(010)-oriented RhCu5Al6 surface (Cmmm, #65), d_slab = 18.9 Å
functional: r2SCAN+D3(BJ)-ATM+SOC
E_surf: 1.45 J/m2

(100)-oriented Mg2Pd surface (I4/mcm, #140), d_slab = 6.3 Å
functional: DFT-LDA
E_vac − E_F: 3.52 eV

cubic perovskite BaNbO3 (Pm-3m, #221)
functional: DFT (PBEsol)
electronic DOS in a window of about ±0.4 eV centered on the Fermi energy: 0.241 states/eV per atom

Sn6Te3Se2 (C2/m)
functional: DFT (PBEsol)
formation energy: -0.22 eV atom⁻¹